Formula & System & Functional & Remark & Result \\
\hline
amorphous SiO2 with 4.1 OH per nm² & reaction O-H* + Ru(tmm)(CO)3 → O-Ru(CO)3(tmm·H)* (Ru(tmm)(CO)3 = tricarbonyl(trimethylenemethane)ruthenium) at a full inhibitor layer of (tert-butyl)(dimethylamino)dimethylsilane (bound by SiMe2(tBu)(NMe2) + H* → SiC6H15* + C2H7N; 2.1 per nm²), less one molecule per cell,, 1.45 nm² cell, gas at 10 Pa & transition-state theory on r²SCAN+rVV10 & not checked against measurements; from a constrained structure, not a true saddle; one patch of a glass that a learned potential made; the product can fall back, so it assumes a further step that takes 1 s; the slab has a lower form; with estimated vibrations & log10 of the site-normalized net reaction rate in s⁻¹ at 150 °C, with competing channels neglected -10.0; log10 of the site-normalized net reaction rate in s⁻¹ at 250 °C, with competing channels neglected -10.8; log10 of the site-normalized net reaction rate in s⁻¹ at 350 °C, with competing channels neglected -11.4 \\
Mo(110)-(2×1) with 0.5 ML of O in threefold hollow sites & O atom (in C5O5W; bonded to C; O-C 1.13 Å) of reacted W(CO)6 (split into C5O5W (on Mo and O) and CO (on Mo)), 0.89 nm⁻² coverage & RPBE ΔSCF on r²SCAN+rVV10 geometries & its lab check passed, but had no case like this; other products may be lower & E$_{B}$(O 1s) (E$_{F}$ = 0, calibrated to one experimental line) 532.93 eV \\
β-Si$_{3}$N$_{4}$(0001) with mixed OH/NH termination (6.0 and 6.0 groups per nm², respectively) & reaction O-[C3H9Si]* + HfCl4 → O-HfCl3* + [C3H9Si]Cl at a full inhibitor layer of (dimethylamino)trimethylsilane (bound by SiMe3(NMe2) + H* → SiC3H9* + C2H7N; 2.0 per nm²), 1.50 nm² supercell, gas pressure 10 Pa & transition-state theory on optB88-vdW//r²SCAN+rVV10 & not checked against measurements; the slab has a lower form; with estimated vibrations & log k (base 10, k in s⁻¹) for the surface reaction from the adsorbed state at 250 °C -6.7 \\
CH$_{3}$C(CH$_{3}$)N on the Al/Ni-terminated (110) surface of NiAl & - & rev-vdW-DF2 & - & Bader net charge Q$_{ads}$ -1.12 e; change in work function due to adsorption of one adsorbate per 0.94 nm² -0.82 eV; maximum harmonic vibrational wavenumber of the adsorbate 3003 cm^-1 \\
InF$_{3}$ surface with (01$\bar{1}$2) orientation & reaction In(hfac)* + F* + Hhfac(g) → In(hfac)2* + HF(g) at a top In atom (originally bonded to 6 F), 1.17 nm² supercell & rev-vdW-DF2//r²SCAN+rVV10 & not checked against measurements; a state may be metastable; crowded by its periodic images & reaction energy of the ligand uptake step 0.52 eV \\
perovskite BaTiO$_{3}$ with 1 Y and 1 Nb both substituting for Ti per 8 formula units & stress-free monoclinic Cm phase, most stable ordering found, pseudocubic frame with a ≤ b ≤ c & r²SCAN+rVV10 & this method missed its lab check; the cell is polar, so this may be a frozen ferroelectric's response & soft-mode frequency ω$_{s}$ in the a direction 148 cm^-1; soft-mode frequency along the b axis 148 cm^-1; soft phonon frequency for polarization along c 162 cm^-1; ratio of the soft-mode dielectric strength to the ionic permittivity along a 0.09; relative contribution of the soft mode to the lattice dielectric constant along b 0.09; fraction of the c-axis ionic permittivity due to the soft mode 0.28 \\
gaseous MgMeCl & name: chloro(methyl)magnesium & ωB97M-V//ωB97X-D3(BJ) & - & ΔE$_{relax}$ (cation, neutral geometry → cation geometry) -0.68 eV \\
a single Cu adatom on Ti(0001) under 3% of biaxial tension & - & r²SCAN+rVV10 & not checked against measurements & activation energy for adatom hopping along the easiest direction 0.065 eV \\
SiGe:C (F-43m, N_C = 3.7×10²⁰ cm⁻³, 1.56% of Si sites) & non-SOC calculation, ordered alloy host at its undoped r2SCAN lattice constants, periodic neutral impurity array & LAK on r²SCAN geometries & not checked against measurements & calculated undoped band-gap energy E$_{g0}$ 1.111 eV \\
monoclinic P21/c Hf$_{0.5}$Zr$_{0.5}$O$_{2}$ co-doped with La (6.25%) and Ta (6.25%) on the cation sublattice & zero pressure, one Hf$_{14}$Zr$_{14}$La$_{2}$Ta$_{2}$O$_{64}$ SQS & r²SCAN+rVV10 & not checked against measurements & ΔE relative to the polar Pca2_1 phase -19.8 meV per formula unit \\
Cl-saturated Si(111) (one Cl bonded to each top Si atom) after 1.7 Cl per nm² has been adsorbed & removal of one surface atom as SiCl2(g), 1.15 nm² supercell & r²SCAN+rVV10 & not checked against measurements; a rebuilt layer, which a real surface needn't reach; an upper bound & ΔE$_{rem}$ (minimum over sites found, any ligands supplied by the surface) 1.87 eV \\
unmodified copper (100) & ordered monolayer of the alkyne C14H26 (R-C≡CH → RCC* + ½ H2, R = dodecyl), areal density 4.51 nm⁻², 2-molecule supercell & rev-vdW-DF2 & - & number of gauche dihedrals in the tail chains 0 per cell; average number of bonds to the surface 6 per molecule; mean bond length between adsorbate C and surface Cu 2.16 angstrom \\
In-Ga-Zn oxide (amorphous, 2:1:1 metal atomic ratio) & Zn atom (bonded to 4 O; 3.90 Å from the defect) at an O vacancy (charge 0; the missing O was bonded to 2 In and 2 Zn; nearest metals Zn at 1.6 Å, Zn at 1.9 Å, In at 2.1 Å, In at 2.5 Å and Ga at 3.4 Å) & r²SCAN & not checked against measurements; a learned potential made the glass; with the core hole its sign may differ & Zn 1s BE shift (initial state only) vs. mean Zn BE of the defect-free film -0.26 eV; initial-state Zn 1s core-level shift (CLS) from the same atom's binding energy in the pristine structure -0.01 eV \\
the reaction Ru(CH2CHCH2)2(cod)* → Ru(CH2CHCH2)(CH2CCH2)(cod)* + H* on Ru(0001) & cod: 1,5-cyclooctadiene & harmonic transition-state theory on RPBE//rev-vdW-DF2 & it probably has a faster way to split; the reactant is unbound in this method, so this means little & lg(k$_{fwd}$/s⁻¹) at 200 °C 3.8; lg(k$_{fwd}$/s⁻¹) at 300 °C 5.4; lg(k$_{fwd}$/s⁻¹) at 400 °C 6.5 \\
gaseous SiClBr2I & name: dibromochloroiodosilane & binary-encounter-Bethe (BEB) theory on Hartree-Fock orbitals with an ωB97M-V threshold & not checked against measurements & electron collisional ionisation rate coefficient in a Maxwellian plasma with kT_e = 2 eV 5.5e-16 m³/s; electron collisional ionisation rate coefficient in a Maxwellian plasma with kT_e = 3 eV 4.5e-15 m³/s; electron collisional ionisation rate coefficient in a Maxwellian plasma with kT_e = 5 eV 2.9e-14 m³/s; electron collisional ionisation rate coefficient in a Maxwellian plasma with kT_e = 10 eV 1.4e-13 m³/s \\
reaction of adsorbed TiBr$_{4}$ with adsorbed AlI$_{3}$ to give adsorbed AlBrI$_{3}$ and adsorbed TiBr$_{3}$ on Al-terminated γ-TiAl(110) & - & harmonic transition-state theory on optB88-vdW//rev-vdW-DF2 & the same calculation in rev-vdW-DF2 missed its lab check on barriers; no saddle, as the path falls straight to the products; a reactant or product has no intact minimum & lg(k$_{rev}$/s⁻¹) at 300 °C, site-normalised, unit coverages 5.7 \\